First-principles data

With WC, we obtain for Bi3SbAsSe2 in P-1 an electronic density of states near the Fermi level (within about 0.4 eV) of 0.330 states/eV per atom.

With mBEEF, we obtain for a neutral Ti-on-Al antisite defect (next to 8 Al and 4 Ti) in Ti4Al5 in I4/mmm (supercell size: 27 atoms) an electronic density of states near the Fermi level (within about 0.4 eV) of 0.791 states/eV per atom.

Calculations on the neutral Fe vacancy (site 3 of 3) in Fe5Pt2Ni in Pbam (supercell size: 32 atoms) with HISS yield an electronic density of states near the Fermi level (within about 0.4 eV) of 0.265 states/eV per atom, a degree of spin polarisation around EF of -39.04 %, a total spin magnetic moment of the cell of 65.82 Bohr magnetons and a maximum local spin moment of 3.421 Bohr magnetons.

Calculations on a neutral In vacancy in Mn2FeInN in P4/mmm (30-atom cell) with TM yield an electronic density of states near the Fermi level (within about 0.4 eV) of 0.645 states/eV per atom, a degree of spin polarisation around EF of -45.28 %, a total spin magnetic moment of the cell of 51.59 Bohr magnetons and a maximum local spin moment of 3.334 Bohr magnetons.